Computed values

orthorhombic TlVF₈ (Amm2, no. 38)
functional: WC
ΔEf: -2.39 eV atom⁻¹

monoclinic Pb₄Sn₂S₃Se₃ (Cm, no. 8), -1% (100) biaxial strain
functional: r2SCAN
volume per atom: 27.5 Å³ per atom